First-principles data

B on the Mo site in 3R-MoS₂ [R3m] was studied in hybrid DFT (HSE06), where its distance from the B atom to its nearest neighbour, S (charge 0) equals 1.90 Å, its displacement of the B atom from the lattice site (charge 0) equals 0.97 Å, its distance from the B atom to its nearest neighbour, S (charge -1) equals 1.90 Å, its displacement of the B atom from the lattice site (charge -1) equals 0.93 Å, its distance from the B atom to its nearest neighbour, S (charge -2) equals 1.89 Å and its displacement of the B atom from the lattice site (charge -2) equals 0.87 Å.